{"compound": "a free-standing (0001) film of 7 cation layers cut from α (corundum, R-3c) Al2O3", "system": "indexed on a 4.8 × 4.8 × 13.0 Å cell, 2×2 cell, bare, doped with 2 Mg for Al and 1 O vacancy per 78 Å² cell, dopants in the middle layers", "method": "r2SCAN+rVV10", "remark": "not checked against measurements", "mean effective coordination number of Mg": 4.8, "mean bond length of Mg [Å]": 1.965, "mean Bader charge of Mg [e]": 1.65, "shortest distance from Mg to Mg [Å]": 3.44, "shortest distance from Mg to O vacancy [Å]": 1.99, "mean change in the bond vectors far from the dopants [Å]": 0.01}